Calculated properties

Calculations on a slab model of the (110) surface of CaCuBi (approx. thickness 9 Å, Mg instead of the outermost Ca) with HSEsol yield an ionisation energy of 4.22 eV.

With r2SCAN, we obtain for an O-on-C substitution (site 3 of 3) in TaNb5C6 [#155] (1-in-12 replacement) a mean density of states in a window of roughly ±0.4 eV centred on E_F of 0.448 states/eV per atom.

With TASK, we obtain for LaScO3 (001) [#11] (12.8 Å slab) an ionisation energy of 5.19 eV.

With SG4, we obtain for Ba2SrSn2Sb4 [#12] a mean density of states in a window of roughly ±0.2 eV centred on E_F of 0.282 states/eV per atom.

Calculations on Co2NbGe2 [#139] with HISS+SOC yield an average volume per atom of 13.3 Å^3/atom.

With HSE06, we obtain for a Na-on-Ca substitution in ilmenite-type CaSnO3 (1-in-8 replacement) (remark: doubtful: it includes the strain energy of another functional's geometry) an energy of substitution of 5.86 eV.

Calculations on a K-on-Rb substitution in Cs3RbCu2As2 [#6] (1-in-4 replacement) with PBEsol yield an energy of substitution of -0.02 eV.

With r2SCAN, we obtain for AgAl3 (110) [#129] (8.1 Å slab) a vacuum work function of 4.51 eV.